Calculated properties

When Ru(chd)(CO)3 adsorbed on Ru(10-15) precovered with 11.8 H per nm² (1.69 nm² cell, chd: 1,3-cyclohexadiene) is calculated with r²SCAN+rVV10//rev-vdW-DF2 (remark: the same calculation in rev-vdW-DF2 missed its lab check on clean surfaces; an adsorbed state may be short-lived), the adsorption energy (negative if bound) is -2.88 eV. We ran ωB97M-V//r²SCAN+rVV10 on GeH4 adsorbed on fluorinated bixbyite In2O3(111), with 3.4 bridging F per nm² (coverage 0.56 per nm², intact) (remark: not checked against measurements; at best metastable, as a reacted form is lower in r2SCAN+rVV10) and found that its adsorption energy (negative if bound) is -0.50 eV. When GaMe3 adsorbed on β-Si3N4(0001) with 6.0 Cl and 6.0 NH per nm² (coverage 0.67 per nm², intact) is calculated with HSE06-D3//r²SCAN+rVV10 (remark: not checked against measurements; at best metastable, as a reacted form is lower in r2SCAN+rVV10), the adsorption energy (negative if bound) is -0.43 eV. When TaCl5 over fluorinated c-Y2O3(111) (bixbyite, 3.1 F_br per nm²) (not dissociated, surface concentration 0.52E14 cm-2) is calculated with rev-vdW-DF2//r²SCAN+rVV10 (remark: not checked against measurements), the adsorption energy (negative if bound) is -2.74 eV. When Si2H6/Si0.5Ge0.5(100) with OH bonded to the dimer Si and H bonded to the dimer Ge, alternating from side to side along the row (not dissociated, surface concentration 0.82E14 cm-2) is calculated with rev-vdW-DF2//r²SCAN+rVV10 (remark: not checked against measurements; one random arrangement of the alloy; at best metastable, as a reacted form is lower in r2SCAN+rVV10), the adsorption energy (negative if bound) is -0.42 eV. We ran r²SCAN+rVV10//rev-vdW-DF2 on cyclo[C(CH3)(SiI3)CHCHCHCH] on the Si-terminated ZrSi2 (021) facet (axis convention c < a < b) (remark: the same calculation in rev-vdW-DF2 missed its lab check) and found that its adsorption energy (negative if bound) is -1.40 eV and its formation energy (against CH4(g), SiH4(g), HI(g) and H2(g)) is 3.77 eV. We ran HSE06-D3//r²SCAN+rVV10 on pyridine adsorbed on bare tetragonal SrTiO3(001), TiO2-ended (not dissociated, surface concentration 0.83E14 cm-2) (remark: the real surface's reconstruction is left out) and found that its adsorption energy (negative if bound) is -1.50 eV. When Mo(CH2CHCH2)4 on NH-precovered Mo(110) (9.1 NH/nm²) (simulation cell of 1.75 nm² in the surface plane) is calculated with RPBE//rev-vdW-DF2 (remark: the same calculation in rev-vdW-DF2 missed its lab check on clean surfaces; the layer rearranges into a higher form than its reference, and a lower one may exist; the layer has a lower arrangement that the search missed), the adsorption energy (negative if bound) is 1.26 eV and the change in adsorption energy from the clean surface (positive if weaker) is 1.52 eV. When SiCl3CH3/MoSi2(110) (tetragonal phase, Mo/Si-terminated) is calculated with optB88-vdW//rev-vdW-DF2 (remark: the same calculation in rev-vdW-DF2 missed its lab check), the adsorption energy (negative if bound) is -1.73 eV and the formation energy (against CH4(g), SiH4(g), HCl(g) and H2(g)) is -4.19 eV. We ran optB88-vdW//rev-vdW-DF2 on SiH3Cl/TaSi2(10-12) (Si termination, N(CH3)2 precoverage 3.9 nm⁻²) (simulation cell of 1.53 nm² in the surface plane) (remark: the same calculation in rev-vdW-DF2 missed its lab check on clean surfaces; a pose with a barely broken bond is lower; an adsorbed state may be short-lived) and found that its adsorption energy (negative if bound) is -0.42 eV. We ran RPBE//rev-vdW-DF2 on TaCl5 adsorbed on Al-terminated Al3Ta(110) precovered with 3.6 CH3CH(CH2)CH3 per nm² (1.4 nm² cell) (remark: the same calculation in rev-vdW-DF2 missed its lab check on clean surfaces; the layer rearranges into a higher form than its reference, and a lower one may exist) and found that its adsorption energy (negative if bound) is 2.70 eV and its change in adsorption energy from the clean surface (positive if weaker) is 3.62 eV. We ran rev-vdW-DF2 on the HCOOH adsorbate on the Ir(211) slab with a pre-existing adlayer of 1.6 Cp rings/nm² (simulation cell of 1.82 nm² in the surface plane) (remark: this method missed its lab check on clean surfaces) and found that its adsorption energy (negative if bound) is -1.06 eV. When SiF3N(CH3)2 on Si-terminated Mo5Si3(110) is calculated with r²SCAN+rVV10//rev-vdW-DF2 (remark: the same calculation in rev-vdW-DF2 missed its lab check), the adsorption energy (negative if bound) is -0.52 eV and the formation energy (against CH4(g), NH3(g), SiH4(g), HF(g) and H2(g)) is -3.17 eV. When SiH3(NEt2) adsorbed on bare monoclinic ZrO2(-111) (not dissociated, surface concentration 0.75E14 cm-2) is calculated with ωB97M-V//r²SCAN+rVV10 (remark: not checked against measurements), the adsorption energy (negative if bound) is -1.89 eV. When Si2Cl6 adsorbed on a silicon-terminated C54 TiSi2(111) surface already carrying 8.8 CH3 per square nanometer (simulation cell of 1.36 nm² in the surface plane) is calculated with RPBE//rev-vdW-DF2 (remark: the same calculation in rev-vdW-DF2 missed its lab check on clean surfaces; the surface itself rearranges; may include a further rebuilding of the surface), the adsorption energy (negative if bound) is 0.27 eV and the change in adsorption energy from the clean surface (positive if weaker) is -0.11 eV. When AlI3 adsorbed on Al/Rh-terminated RhAl(110) precovered with 3.0 PF3 per nm² (1.01 nm² cell) is calculated with rev-vdW-DF2 (remark: this method missed its lab check on clean surfaces; a bond is so stretched that an adsorbate may be little more than its pieces; an adsorbed state may be short-lived; it may split as it lands), the adsorption energy (negative if bound) is -2.68 eV and the change in adsorption energy from the clean surface (positive if weaker) is 0.39 eV.